Computed values

At the r2SCAN+rVV10 level, the reaction O-[C3H9Si]* + TiBr4 → O-TiBr3* + [C3H9Si]Br at a full inhibitor layer of (dimethylamino)trimethylsilane (bound by SiMe3(NMe2) + H* → SiC3H9* + C2H7N; 2.8 per nm²), less one molecule per cell, on a-SiO2 with an OH site density of 4.1 sites/nm² (in-plane cell area 1.45 nm²) (remark: one patch of a glass that a learned potential made; the slab has a lower form) shows a Si–Br distance between the reacting atoms in the transition state of 2.78 Å, a Ti–O distance between the reacting atoms in the transition state of 2.07 Å, a Si–O distance between the reacting atoms in the transition state of 2.18 Å and a Ti–Br distance between the reacting atoms in the transition state of 2.51 Å.